Simulation summary

Task: estimate the RPBE ΔSCF on r²SCAN+rVV10 geometries result for a surface Ir atom (bonded to H and 9 Ir; 1.2 Å below the adsorbate-free surface's top heavy atom; one of 3 alike) beside intact adsorbed Al(NMe2)3 on O-covered Ir(111) (0.25 ML, fcc sites, 2×2) (coverage 0.98 × 10¹⁴ cm⁻²) (remark: its lab check passed, but had no case like this).
Answer: Ir 4f7/2 binding energy (referenced to the Fermi level, calibrated to one measured line) 60.34 eV and ΔE_B(Ir 4f7/2) relative to the substrate line -0.47 eV